LaZn2GaGe in Imm2; DFT (r2SCAN); second-order elastic constant C11: 133 GPa; second-order elastic constant C12: 46.4 GPa; second-order elastic constant C13: 54.4 GPa; second-order elastic constant C22: 118 GPa; second-order elastic constant C23: 62.3 GPa; second-order elastic constant C33: 132 GPa
AgBiSn2S4 in P2/m; DFT (r2SCAN); second-order elastic constant C11: 99.8 GPa; second-order elastic constant C12: 45.6 GPa; second-order elastic constant C13: 50.3 GPa; second-order elastic constant C22: 94.2 GPa; second-order elastic constant C23: 51.8 GPa; second-order elastic constant C33: 85.2 GPa